DFT results

| Compound | Symmetry | Case | Method | Remark | Result |
|---|---|---|---|---|---|
| zincblende InP | F-43m, no. 216 | Na on the In site (Na_In) | r2SCAN+rVV10 | - | number of unpaired electrons per defect of charge -1 1; number of unpaired electrons per defect of charge -2 0.0 |
| zincblende GeSi | - | Li on the Ge site (Li_Ge) | r2SCAN | - | number of unpaired electrons per defect of charge 0 1; number of unpaired electrons per defect of charge -1 0.0; number of unpaired electrons per defect of charge -2 1; Li site-projected magnetic moment inside the PAW augmentation sphere, defect charge 0 0.06 Bohr magnetons; Li site-projected magnetic moment inside the PAW augmentation sphere, defect charge -2 0.00 Bohr magnetons |
| diamond-cubic Ge | Fd-3m, no. 227 | substitutional Ru (Ru_Ge) | r2SCAN | the spin is unsure | number of unpaired electrons per defect of charge 0 0.0; number of unpaired electrons per defect of charge -1 1; Ru site-projected magnetic moment inside the PAW augmentation sphere, defect charge -1 0.39 Bohr magnetons |
| wurtzite CdS | P63mc | interstitial Fe | r2SCAN+rVV10 | a lower state may be missing | number of unpaired electrons per defect of charge +2 4; number of unpaired electrons per defect of charge +1 3; Fe site-projected magnetic moment inside the PAW augmentation sphere, defect charge +2 3.35 Bohr magnetons; Fe site-projected magnetic moment inside the PAW augmentation sphere, defect charge +1 2.86 Bohr magnetons |
| wurtzite BeO | - | Ru on the Be site (Ru_Be) | r2SCAN | the spin is unsure | number of unpaired electrons per defect of charge +3 1; number of unpaired electrons per defect of charge +2 0.0; number of unpaired electrons per defect of charge +1 1; number of unpaired electrons per defect of charge 0 2; number of unpaired electrons per defect of charge -1 3; number of unpaired electrons per defect of charge -2 2 |
| YAl3N4 | Cm | Na on Al's site, an ordered alloy, on the 2a site with 4 N neighbours at a mean 1.95 Å | r2SCAN | - | number of unpaired electrons per defect of charge 0 0.0; number of unpaired electrons per defect of charge -1 1; number of unpaired electrons per defect of charge -2 0.0; Na site-projected magnetic moment inside the PAW augmentation sphere, defect charge -1 0.00 Bohr magnetons |
| α-Ga₂O₃ | R-3c, no. 167 | P on the O site (P_O) | r2SCAN | - | number of unpaired electrons per defect of charge +7 0.0; number of unpaired electrons per defect of charge +5 0.0; number of unpaired electrons per defect of charge +4 1; number of unpaired electrons per defect of charge +3 0.0; number of unpaired electrons per defect of charge +1 0.0; number of unpaired electrons per defect of charge -1 0.0 |
| ferroelectric LiTaO3 | R3c | Ru on Ta's site | r2SCAN | the spin is unsure | number of unpaired electrons per defect of charge -3 0.0; Ru site-projected magnetic moment inside the PAW augmentation sphere, defect charge +2 0.68 Bohr magnetons; Ru site-projected magnetic moment inside the PAW augmentation sphere, defect charge +1 1.34 Bohr magnetons; Ru site-projected magnetic moment inside the PAW augmentation sphere, defect charge 0 2.03 Bohr magnetons; Ru site-projected magnetic moment inside the PAW augmentation sphere, defect charge -1 1.51 Bohr magnetons; Ru site-projected magnetic moment inside the PAW augmentation sphere, defect charge -2 0.83 Bohr magnetons |
| C-type O₃Y₂ | - | Pb on the Y site (Pb_Y), 8a site, CN = 6 (O), d_avg = 2.28 Å | r2SCAN | - | number of unpaired electrons per defect of charge +1 0.0; number of unpaired electrons per defect of charge -1 0.0; number of unpaired electrons per defect of charge -2 1; number of unpaired electrons per defect of charge -3 0.0; Pb site-projected magnetic moment inside the PAW augmentation sphere, defect charge -2 0.17 Bohr magnetons |
| cubic Sc2O3 | Ia-3 | La on Sc's site, on the 8a site with 6 O neighbours at a mean 2.12 Å | r2SCAN | - | number of unpaired electrons per defect of charge +1 1; number of unpaired electrons per defect of charge 0 0.0 |
| 3R-MoS2 | R3m | interstitial W | r2SCAN+rVV10 | the spin is unsure; a lower state may be missing | number of unpaired electrons per defect of charge +2 0.0; number of unpaired electrons per defect of charge +1 1; number of unpaired electrons per defect of charge 0 0.0; W site-projected magnetic moment inside the PAW augmentation sphere, defect charge +1 0.54 Bohr magnetons |
| CuAu-I AlAs₂Ga | - | Cu on the Ga site (Cu_Ga), alloy with an ordered atomic arrangement | r2SCAN | the spin is unsure | number of unpaired electrons per defect of charge -1 1; number of unpaired electrons per defect of charge -2 0.0; Cu site-projected magnetic moment inside the PAW augmentation sphere, defect charge -1 0.21 Bohr magnetons |
| monoclinic HfO₂ | P2₁/c, no. 14 | Re on the Hf site (Re_Hf) | r2SCAN | the spin is unsure | number of unpaired electrons per defect of charge +3 0.0; number of unpaired electrons per defect of charge +2 1; number of unpaired electrons per defect of charge +1 2; number of unpaired electrons per defect of charge 0 3; number of unpaired electrons per defect of charge -1 2; number of unpaired electrons per defect of charge -3 0.0 |
| zincblende AsB | - | interstitial Al (Alᵢ) | r2SCAN | a lower state may be missing; the spin is unsure | number of unpaired electrons per defect of charge +3 0.0; number of unpaired electrons per defect of charge +2 1; number of unpaired electrons per defect of charge +1 0.0; Al site-projected magnetic moment inside the PAW augmentation sphere, defect charge +2 0.13 Bohr magnetons |
| Pb2ZrTiO6 | R3m | Mo on Pb's site, on the 3a site with 9 O neighbours at a mean 2.77 Å | r2SCAN | a lower state may be missing; the spin is unsure | number of unpaired electrons per defect of charge -3 1; number of unpaired electrons per defect of charge -4 0.0; Mo site-projected magnetic moment inside the PAW augmentation sphere, defect charge +3 0.86 Bohr magnetons; Mo site-projected magnetic moment inside the PAW augmentation sphere, defect charge +2 1.69 Bohr magnetons; Mo site-projected magnetic moment inside the PAW augmentation sphere, defect charge +1 2.49 Bohr magnetons; Mo site-projected magnetic moment inside the PAW augmentation sphere, defect charge -1 2.51 Bohr magnetons |
| β-N₄Si₃ | P6₃/m, no. 176 | C on the N site (C_N), 2c Wyckoff site, 3 Si neighbors, mean distance 1.73 Å | r2SCAN | - | number of unpaired electrons per defect of charge +1 0.0; number of unpaired electrons per defect of charge 0 1; number of unpaired electrons per defect of charge -1 0.0; C site-projected magnetic moment inside the PAW augmentation sphere, defect charge 0 0.39 Bohr magnetons |
| 2H-Se₂W | - | I on the Se site (I_Se) | r2SCAN+rVV10 | - | number of unpaired electrons per defect of charge +1 0.0; number of unpaired electrons per defect of charge 0 1; I site-projected magnetic moment inside the PAW augmentation sphere, defect charge 0 0.05 Bohr magnetons |
| wurtzite AlN | P63mc | Au on Al's site | r2SCAN | the spin is unsure | number of unpaired electrons per defect of charge +2 2; number of unpaired electrons per defect of charge +1 3; number of unpaired electrons per defect of charge 0 2; number of unpaired electrons per defect of charge -1 1; number of unpaired electrons per defect of charge -2 0.0; Au site-projected magnetic moment inside the PAW augmentation sphere, defect charge +2 0.46 Bohr magnetons |
| O₃W | P2₁/c, no. 14 | interstitial B (Bᵢ) | r2SCAN | the spin is unsure; a lower state may be missing | number of unpaired electrons per defect of charge +3 0.0; number of unpaired electrons per defect of charge +2 1 |
| alpha-TeO2 | P41212 | interstitial C | r2SCAN | the spin is unsure; a lower state may be missing | number of unpaired electrons per defect of charge +4 0.0; number of unpaired electrons per defect of charge +2 0.0; number of unpaired electrons per defect of charge 0 0.0; number of unpaired electrons per defect of charge -1 1 |
| ferroelectric LiNbO3 | R3c | Mg on Li's site | r2SCAN | - | number of unpaired electrons per defect of charge +1 0.0; number of unpaired electrons per defect of charge 0 1 |
| gamma-InSe | R3m, no. 160 | interstitial C (Cᵢ) | r2SCAN+rVV10 | a lower state may be missing; the spin is unsure | number of unpaired electrons per defect of charge +1 1; number of unpaired electrons per defect of charge 0 0.0; C site-projected magnetic moment inside the PAW augmentation sphere, defect charge +1 0.08 Bohr magnetons |
| 3C-CSi | F-43m, no. 216 | W on the Si site (W_Si) | r2SCAN | the spin is unsure | number of unpaired electrons per defect of charge +2 0.0; number of unpaired electrons per defect of charge +1 1; number of unpaired electrons per defect of charge 0 2; W site-projected magnetic moment inside the PAW augmentation sphere, defect charge +1 0.76 Bohr magnetons; W site-projected magnetic moment inside the PAW augmentation sphere, defect charge 0 1.52 Bohr magnetons |
| ceria (CeO₂) | - | Mo on the Ce site (Mo_Ce) | r2SCAN | the spin is unsure | number of unpaired electrons per defect of charge +2 0.0; number of unpaired electrons per defect of charge 0 2; Mo site-projected magnetic moment inside the PAW augmentation sphere, defect charge 0 0.87 Bohr magnetons |